Cs₃Rb₆Tl₃Re₁₂Te₂₉Se [No. 146], temperature: 300; r²SCAN+rVV10; κ_L,c(300 K) from DFT (r2SCAN) + phonon BTE 0.20 W/mK
ordered HgAs₁.₅P₀.₅ [No. 19], temperature: 300; r²SCAN; κ_L,c(300 K) from DFT (r2SCAN) + phonon BTE 0.51 W/mK